r²SCAN+rVV10 run on silicon (110) passivated with hydrogen except at the sites involved, reaction I* + H* → HI(g) (recombinative desorption) at two bonded surface atoms (Si-I and Ge-H), simulation box cross-sectional area: 1.25 nm2 (remark: the saddle may be that of another motion) finished: TS bond length of the new I-H bond = 1.68 Å, TS bond length of the scissile Ge-H bond = 2.21 Å, TS bond length of the scissile Si-I bond = 4.19 Å